Relaxed structures from a DFT study of CH3F adsorbed on bare monoclinic ZrO2(-111)

They can include metastable forms and reference structures, such as a clean host or a free molecule. Learned potentials proposed many of the starting structures, and made any amorphous part.

A slab (CFH3O72Zr36), relaxed in r2SCAN+rVV10 with the first 36 atoms held:
113
Lattice="11.9703 0 0 -4.9808 11.1149 0 0 0 26" pbc="T T F"
O 8.003 3.232 5
O 2.352 6.937 5
O -3.298 10.642 5
O 10.682 0.442 5.446
O 5.032 4.147 5.446
O -0.619 7.852 5.446
O 4.436 0.532 5.537
O -1.214 4.237 5.537
O 5.106 7.942 5.537
O 8.232 0.659 5.926
Zr 9.528 2.347 5.899
O 2.582 4.364 5.926
Zr 3.877 6.052 5.899
O -3.069 8.069 5.926
Zr -1.773 9.757 5.899
O 1.8 2.027 6.142
O 8.12 5.732 6.142
O 2.47 9.437 6.142
Zr 3.832 2.599 6.155
Zr -1.819 6.304 6.155
Zr 4.501 10.009 6.155
Zr 6.307 0.128 6.431
Zr 0.589 0.353 6.428
Zr 0.657 3.833 6.431
Zr 6.909 4.058 6.428
Zr 6.976 7.538 6.431
Zr 1.258 7.763 6.428
O 5.876 2.143 6.948
O 0.226 5.848 6.948
O 6.546 9.553 6.948
O -0.562 2.257 7.149
O 5.758 5.962 7.149
O 0.108 9.667 7.149
O 8.593 3.098 7.498
O 2.943 6.803 7.498
O -2.708 10.508 7.498
O 3.775 2.949 8.139
O -1.874 6.662 8.137
O 4.441 10.366 8.144
O 6.698 0.214 8.514
O 1.042 3.917 8.509
O 7.359 7.627 8.512
O 0.241 0.304 8.735
O 6.56 4.003 8.739
O 0.913 7.714 8.739
Zr -0.11 5.772 9.048
Zr 5.546 2.064 9.05
Zr 6.201 9.485 9.062
O 4.252 0.472 9.203
O -1.4 4.179 9.203
O 4.919 7.881 9.213
Zr -0.28 2.288 9.286
Zr 6.043 5.995 9.287
Zr 0.395 9.703 9.289
Zr 8.616 3.608 9.515
Zr 2.966 7.31 9.518
Zr -2.682 11.017 9.514
O 9.738 1.726 9.601
O 4.086 5.423 9.594
O -1.559 9.132 9.603
Zr 8.463 0.121 9.78
Zr 2.8 3.829 9.754
Zr -2.854 7.537 9.753
O 1.776 1.89 10.072
O 8.099 5.599 10.063
O 2.448 9.302 10.084
O 7.299 1.972 10.305
O 1.642 5.677 10.295
O -4 9.392 10.292
O 4.566 2.942 10.671
O -1.088 6.648 10.668
O 5.239 10.362 10.686
O -0.258 2.795 11.308
O 6.055 6.476 11.31
O 0.412 10.212 11.311
O 3.243 7.328 11.649
O 8.895 3.653 11.651
O -2.402 11.056 11.656
O 8.127 0.053 11.894
O 2.461 3.753 11.856
O -3.191 7.46 11.854
Zr 1.431 1.837 12.367
Zr 7.682 2.075 12.383
Zr 7.746 5.549 12.377
Zr 2.028 5.764 12.375
Zr 2.096 9.244 12.378
Zr -3.625 9.478 12.37
Zr -1.147 7.006 12.649
O 0.225 0.165 12.685
Zr 4.505 3.297 12.652
O 6.539 3.871 12.68
O 0.885 7.575 12.666
Zr 5.172 10.694 12.722
O 6.419 8.928 12.838
O 5.754 1.537 12.893
Zr -1.2 3.561 12.892
O 0.102 5.242 12.885
Zr 5.123 7.247 12.902
Zr -0.52 10.961 12.908
O 9.541 1.713 13.296
O 3.895 5.359 13.279
O -1.756 9.073 13.273
O 3.963 9.116 13.348
O 3.3 1.751 13.366
O -2.345 5.458 13.364
O 0.331 2.67 13.806
O 6.656 6.374 13.808
O 1 10.073 13.809
F 5.52 10.691 15.044
H -0.361 1.278 15.279
C 10.973 0.635 15.884
H 10.091 1.161 16.24
H 11.506 0.149 16.697

A slab (CFH3O72Zr36), relaxed in r2SCAN+rVV10 with the first 36 atoms held:
113
Lattice="11.9703 0 0 -4.9808 11.1149 0 0 0 26" pbc="T T F"
O 8.003 3.232 5
O 2.352 6.937 5
O -3.298 10.642 5
O 10.682 0.442 5.446
O 5.032 4.147 5.446
O -0.619 7.852 5.446
O 4.436 0.532 5.537
O -1.214 4.237 5.537
O 5.106 7.942 5.537
O 8.232 0.659 5.926
Zr 9.528 2.347 5.899
O 2.582 4.364 5.926
Zr 3.877 6.052 5.899
O -3.069 8.069 5.926
Zr -1.773 9.757 5.899
O 1.8 2.027 6.142
O 8.12 5.732 6.142
O 2.47 9.437 6.142
Zr 3.832 2.599 6.155
Zr -1.819 6.304 6.155
Zr 4.501 10.009 6.155
Zr 6.307 0.128 6.431
Zr 0.589 0.353 6.428
Zr 0.657 3.833 6.431
Zr 6.909 4.058 6.428
Zr 6.976 7.538 6.431
Zr 1.258 7.763 6.428
O 5.876 2.143 6.948
O 0.226 5.848 6.948
O 6.546 9.553 6.948
O -0.562 2.257 7.149
O 5.758 5.962 7.149
O 0.108 9.667 7.149
O 8.593 3.098 7.498
O 2.943 6.803 7.498
O -2.708 10.508 7.498
O 3.772 2.956 8.144
O -1.875 6.654 8.139
O 4.445 10.367 8.137
O 6.689 0.216 8.512
O 1.048 3.919 8.514
O 7.362 7.623 8.509
O 0.243 0.304 8.739
O 6.561 4.009 8.735
O 0.909 7.708 8.739
Zr -0.104 5.768 9.05
Zr 6.21 9.477 9.048
Zr 5.531 2.075 9.062
O 4.249 0.471 9.213
O -1.399 4.177 9.204
O 4.919 7.884 9.203
Zr -0.275 2.293 9.289
Zr 6.04 5.994 9.286
Zr 0.392 9.7 9.287
Zr 8.618 3.607 9.514
Zr 2.965 7.313 9.515
Zr -2.685 11.015 9.518
O 9.742 1.722 9.604
O 4.088 5.431 9.601
O -1.565 9.127 9.594
Zr 8.447 0.127 9.753
Zr 2.813 3.826 9.78
Zr -2.851 7.534 9.754
O 1.778 1.892 10.084
O 8.096 5.595 10.073
O 2.448 9.304 10.063
O 7.3 1.982 10.292
O 1.648 5.677 10.305
O -4.009 9.382 10.294
O 4.569 2.952 10.686
O -1.085 6.646 10.671
O 5.232 10.352 10.668
O -0.258 2.803 11.311
O 6.062 6.501 11.308
O 0.404 10.181 11.31
O -2.408 11.033 11.649
O 8.898 3.646 11.657
O 3.245 7.358 11.651
O 8.109 0.05 11.854
O 2.476 3.758 11.894
O -3.19 7.457 11.856
Zr 1.426 1.834 12.378
Zr 7.676 2.068 12.37
Zr 7.75 5.542 12.367
Zr 2.031 5.78 12.383
Zr 2.096 9.254 12.377
Zr -3.622 9.469 12.374
Zr 5.173 10.712 12.649
O 0.216 0.165 12.665
Zr 4.502 3.284 12.721
O 6.544 3.87 12.685
Zr -1.145 7.002 12.653
O 0.888 7.576 12.679
O 5.749 1.518 12.838
Zr -1.19 3.551 12.908
O 0.102 5.241 12.893
Zr 5.12 7.266 12.893
O 6.422 8.948 12.884
Zr -0.528 10.952 12.902
O 3.293 1.705 13.347
O 9.545 1.663 13.274
O 3.889 5.418 13.296
O -1.756 9.064 13.279
O -2.352 5.457 13.367
O 3.975 9.163 13.363
O 0.329 2.662 13.809
O 6.652 6.377 13.807
O 1.005 10.079 13.807
F 4.846 3.286 15.045
H 5.956 4.985 15.284
C 5.309 4.349 15.884
H 4.424 4.883 16.222
H 5.828 3.869 16.709

A slab (CFH3O72Zr36), relaxed in r2SCAN+rVV10 with the first 36 atoms held:
113
Lattice="11.9703 0 0 -4.9808 11.1149 0 0 0 26" pbc="T T F"
O 8.003 3.232 5
O 2.352 6.937 5
O -3.298 10.642 5
O 10.682 0.442 5.446
O 5.032 4.147 5.446
O -0.619 7.852 5.446
O 4.436 0.532 5.537
O -1.214 4.237 5.537
O 5.106 7.942 5.537
O 8.232 0.659 5.926
Zr 9.528 2.347 5.899
O 2.582 4.364 5.926
Zr 3.877 6.052 5.899
O -3.069 8.069 5.926
Zr -1.773 9.757 5.899
O 1.8 2.027 6.142
O 8.12 5.732 6.142
O 2.47 9.437 6.142
Zr 3.832 2.599 6.155
Zr -1.819 6.304 6.155
Zr 4.501 10.009 6.155
Zr 6.307 0.128 6.431
Zr 0.589 0.353 6.428
Zr 0.657 3.833 6.431
Zr 6.909 4.058 6.428
Zr 6.976 7.538 6.431
Zr 1.258 7.763 6.428
O 5.876 2.143 6.948
O 0.226 5.848 6.948
O 6.546 9.553 6.948
O -0.562 2.257 7.149
O 5.758 5.962 7.149
O 0.108 9.667 7.149
O 8.593 3.098 7.498
O 2.943 6.803 7.498
O -2.708 10.508 7.498
O 3.775 2.966 8.14
O -1.872 6.67 8.131
O 4.447 10.37 8.138
O 6.696 0.217 8.509
O 1.048 3.92 8.511
O 7.359 7.628 8.508
O 0.244 0.307 8.737
O 6.56 4.008 8.737
O 0.911 7.712 8.74
Zr 5.538 2.072 9.048
Zr 6.209 9.478 9.049
Zr -0.1 5.771 9.05
O 4.247 0.474 9.18
O -1.398 4.175 9.185
O 4.915 7.884 9.203
Zr -0.276 2.294 9.289
Zr 6.041 5.998 9.288
Zr 0.392 9.704 9.287
Zr 8.62 3.613 9.515
Zr 2.962 7.303 9.525
Zr -2.681 11.025 9.517
O 9.744 1.722 9.609
O 4.093 5.428 9.613
O -1.552 9.133 9.625
Zr -2.855 7.537 9.743
Zr 8.451 0.132 9.753
Zr 2.795 3.84 9.77
O 1.782 1.896 10.079
O 8.1 5.599 10.061
O 2.453 9.299 10.069
O 7.299 1.982 10.296
O 1.647 5.684 10.309
O -4.002 9.396 10.292
O -1.119 6.613 10.646
O 4.559 2.934 10.671
O 5.237 10.352 10.669
O -0.244 2.824 11.308
O 6.088 6.534 11.303
O 0.446 10.285 11.292
O 8.918 3.648 11.651
O 3.262 7.35 11.68
O -2.383 11.056 11.658
O -3.183 7.472 11.848
O 8.124 0.057 11.856
O 2.458 3.775 11.875
Zr 2.118 9.256 12.343
Zr 1.442 1.855 12.382
Zr 7.696 2.071 12.374
Zr 7.765 5.551 12.37
Zr 2.048 5.786 12.431
Zr -3.608 9.484 12.371
O 0.85 7.614 12.484
Zr 4.525 3.31 12.649
O 6.558 3.875 12.636
Zr -1.146 7.02 12.612
Zr 5.188 10.716 12.65
O 0.23 0.18 12.652
O 5.787 1.538 12.933
Zr -1.181 3.568 12.902
O 0.111 5.272 12.91
Zr 5.151 7.259 12.906
O 6.443 8.96 12.9
Zr -0.503 10.975 12.898
O 3.994 5.337 13.212
O 9.563 1.672 13.272
O -1.74 9.074 13.272
O 3.319 1.754 13.359
O -2.338 5.463 13.36
O 3.985 9.171 13.358
O 0.343 2.682 13.809
O 6.679 6.374 13.805
O 0.997 10.023 13.801
F 2.092 6.506 14.718
H 0.834 8.073 15.078
H 0.185 6.402 15.405
C 1.033 7.082 15.487
H 1.398 7.127 16.509

A slab (CFH3O72Zr36), relaxed in r2SCAN+rVV10 with the first 36 atoms held:
113
Lattice="11.9703 0 0 -4.9808 11.1149 0 0 0 26" pbc="T T F"
O 8.003 3.232 5
O 2.352 6.937 5
O -3.298 10.642 5
O 10.682 0.442 5.446
O 5.032 4.147 5.446
O -0.619 7.852 5.446
O 4.436 0.532 5.537
O -1.214 4.237 5.537
O 5.106 7.942 5.537
O 8.232 0.659 5.926
Zr 9.528 2.347 5.899
O 2.582 4.364 5.926
Zr 3.877 6.052 5.899
O -3.069 8.069 5.926
Zr -1.773 9.757 5.899
O 1.8 2.027 6.142
O 8.12 5.732 6.142
O 2.47 9.437 6.142
Zr 3.832 2.599 6.155
Zr -1.819 6.304 6.155
Zr 4.501 10.009 6.155
Zr 6.307 0.128 6.431
Zr 0.589 0.353 6.428
Zr 0.657 3.833 6.431
Zr 6.909 4.058 6.428
Zr 6.976 7.538 6.431
Zr 1.258 7.763 6.428
O 5.876 2.143 6.948
O 0.226 5.848 6.948
O 6.546 9.553 6.948
O -0.562 2.257 7.149
O 5.758 5.962 7.149
O 0.108 9.667 7.149
O 8.593 3.098 7.498
O 2.943 6.803 7.498
O -2.708 10.508 7.498
O 3.777 2.96 8.138
O -1.875 6.67 8.14
O 4.448 10.374 8.131
O 6.69 0.218 8.508
O 1.046 3.922 8.509
O 7.368 7.625 8.511
O 0.241 0.302 8.741
O 6.564 4.012 8.737
O 0.909 7.713 8.737
Zr 5.539 2.068 9.049
Zr -0.112 5.777 9.048
Zr 6.22 9.476 9.05
O 4.246 0.474 9.203
O -1.404 4.179 9.181
O 4.922 7.879 9.185
Zr -0.277 2.293 9.287
Zr 6.044 5.998 9.289
Zr 0.391 9.703 9.288
Zr 8.62 3.615 9.517
Zr 2.97 7.317 9.515
Zr -2.689 11.008 9.525
O 9.748 1.723 9.625
O 4.093 5.427 9.609
O -1.557 9.133 9.613
Zr 8.446 0.127 9.743
Zr 2.801 3.837 9.753
Zr -2.856 7.545 9.77
O 1.783 1.889 10.069
O 8.101 5.601 10.079
O 2.449 9.304 10.062
O 7.299 1.986 10.292
O 1.649 5.687 10.296
O -4.003 9.389 10.309
O 5.201 10.318 10.646
O 4.567 2.942 10.669
O -1.092 6.639 10.671
O -0.224 2.874 11.293
O 6.076 6.528 11.308
O 0.437 10.239 11.303
O 8.917 3.646 11.658
O 3.268 7.353 11.651
O -2.389 11.055 11.68
O 8.117 0.062 11.848
O 2.473 3.762 11.856
O -3.193 7.479 11.876
Zr 1.448 1.846 12.343
Zr 7.692 2.074 12.371
Zr 7.762 5.56 12.382
Zr 2.045 5.776 12.374
Zr 2.114 9.256 12.37
Zr -3.603 9.49 12.431
O 0.18 0.203 12.485
Zr 4.518 3.306 12.65
Zr -1.126 7.015 12.65
O 0.907 7.58 12.636
Zr 5.173 10.725 12.613
O 6.549 3.885 12.652
O 5.773 1.55 12.9
Zr -1.173 3.564 12.899
O 0.136 5.243 12.933
Zr 5.139 7.273 12.902
O 6.43 8.977 12.91
Zr -0.5 10.964 12.906
O -1.657 9.042 13.212
O 9.56 1.664 13.272
O 3.913 5.377 13.272
O 3.316 1.761 13.358
O -2.332 5.459 13.359
O 3.982 9.168 13.36
O 0.328 2.614 13.802
O 6.662 6.386 13.809
O 1.028 10.079 13.805
F -3.561 10.2 14.72
H 0.152 0.643 15.088
H 6.502 10.082 15.408
C -4.624 10.766 15.492
H -4.258 10.809 16.514
